ordered Sn₀.₁Ge₀.₃Si₀.₆ (Imm2), (100) plane strained biaxially by -1.5%
functional: PET-MAD-S 1.6 (machine-learned potential)
energy relative to the unstrained cell: 4.864 meV/atom
mean in-plane stress, positive in tension: -2.417 GPa

copper indium disulfide (Pmn2₁)
functional: PET-OMAD-S (machine-learned potential)
lowest optical phonon at the zone centre (negative if imaginary): 48.10 cm⁻¹
mean lattice thermal conductivity at 300 K: 3.657 W/(m K)
mean lattice thermal conductivity at 300 K with a single isotope of each element: 3.666 W/(m K)
experiment: CuInS2 (chalcopyrite, I-42d): thermal conductivity 0.037 W/(cm K)

Li₂CdSnBr₆ (R3), (101̄0) plane strained biaxially by +0.75%
functional: HSE
lowest optical phonon at the zone centre (negative if imaginary): 44.88 cm⁻¹

HfNi₃ (Pm3̄m)
functional: SOGGA
volume: 12.3 Å³ per atom

YLu₃Zr₂P₆ (Amm2)
functional: r2SCAN+SOC
density of states within about 0.4 eV of the Fermi level: 0.254 states/eV per atom
energy of mixing from Y2ZrP3 and Lu2ZrP3 in the I4/mmm structure: 3.965 meV/atom

HgGa2S2Se2 (C2), at 1 GPa
functional: GW (G0W0 from r2SCAN)
computed band gap: 2.43 eV

YSc3Cu4 (P4/mmm)
functional: AM05
remark: doubtful: it includes the strain energy of another functional's geometry
formation energy: -0.23 eV per atom

Zn₂SO (Pm)
functional: MACE-MPA-0 (machine-learned potential)
volume: 15.9 Å³ per atom

ordered In₀.₁₂₅Ga₀.₈₇₅Se₀.₇₅S₀.₂₅ (P3m1), uniaxial strain ∥ [112̄0]: +2%
functional: HSE06+D3(BJ)
computed smallest direct gap: 1.569 eV
energy relative to the unstrained cell: 2.649 meV/atom
uniaxial stress, positive in tension: 1.790 GPa

CaLiBi (I4/mmm)
functional: r2SCAN+SOC
density of states within about 0.2 eV of the Fermi level: 0.191 states/eV per atom

Ca₄HfGe₃O₁₂ (P1̄)
functional: GW (G0W0 from HSE06)
computed band gap: 5.90 eV

TiRuCN (Pmm2)
functional: r²SCAN
volume: 9.8 Å³ per atom

rock-salt NbC (Fm-3m), +2.25% uniaxial strain along [111], other dimensions held
functional: MEAM (force field)
energy relative to the unstrained cell: 10.44 meV/atom
uniaxial stress, positive in tension: 12.39 GPa

Cs₄H₄S₂TeSe (Cm)
functional: GW (G0W0 from r2SCAN)
computed band gap: 5.07 eV

PbGe₂Si₇ (R3m)
functional: r²SCAN
formation energy: 0.14 eV per atom

La2Pt (I4/mcm)
functional: HSEsol
remark: without LO-TO splitting
highest zone-center phonon frequency: 127 cm⁻¹